First-principles data

ωB97M-V/SMD//B3LYP-D4 run on Si–O bond cleavage in Si(OSiH3)(OH)2-OH (a cluster model of SiO2) by H2F3⁻ in aqueous solution, 3 further explicit waters, etchant at 1 mol/L, associative path (remark: this method missed its lab check) finished: electronic energy of the reactant complex relative to the isolated reactants = -64.0 kJ mol⁻¹, electronic energy of the first transition state (Si–F bond formation with hydrogen transfer) with respect to the isolated reactants = -25.2 kJ mol⁻¹, ΔE_el (separated reactants → INT1 adduct) = -54.7 kJ mol⁻¹, INT2 (adduct) electronic energy relative to infinitely separated reactants = -64.7 kJ mol⁻¹, ΔE(TS2, Si–O cleavage) relative to separated reactants = -55.6 kJ mol⁻¹, electronic energy change from the isolated reactants to the product complex = -78.3 kJ mol⁻¹